Computed values

Task: estimate the r2SCAN + SOC + Boltzmann transport with a constant mean free path result for Sn2IrCa in #63 (r2SCAN-relaxed structure, a < c < b) (remark: the same calculation in r2SCAN missed its lab check).
Answer: apparent carrier concentration from the magnitude of the mean Hall coefficient at 295 K 1.73 ×10²² cm⁻³ and Hall mobility per nm of mean free path at 295 K 1.72 cm2/V·s

Q: What does r2SCAN + Boltzmann transport with a constant mean free path give for Mg2Ca in #194 (r2SCAN-relaxed structure) (remark: this method missed its lab check; the bands' parts of the mean Hall coefficient nearly cancel, so unequal scattering could change even its sign)?
A: The apparent carrier concentration from the magnitude of the mean Hall coefficient at 295 K is 2.01 ×10²² cm⁻³ and the Hall mobility per nm of mean free path at 295 K is 1.84 cm2/V·s.